Simulation summary

optPBE-vdW gives S₂SeTeZn₄ (P3m1) a theoretical widest gap near the Fermi level of 0.293 eV and a theoretical gap between filled and empty levels of 0.293 eV. HSE06+D3 predicts that NiPd₂PtS₈ (C2/m) has a theoretical band gap of 0.72 eV. BEEF-vdW predicts that Cu₁₂Sr (C2/m) has a density of states within about 0.4 eV of the Fermi level of 0.316 states/eV per atom. r2SCAN meta-GGA gives Cu3Ga8Ge4 (C2) a volume of 16.9 Å³/atom.